Within r2SCAN, Pd8Ga2Sn (space group Immm) is found to have a Vzz(Ga) of 2.37 ×10²¹ V/m², an EFG asymmetry parameter η at the Ga site of 0.58, an abs(CQ) for Ga of 9.79 MHz, a Ga NQR frequency ν_NQR (highest line) of 5.17 MHz, a Vzz(Sn) of -3.94 ×10²¹ V/m² and an EFG asymmetry parameter η at the Sn site of 0.04.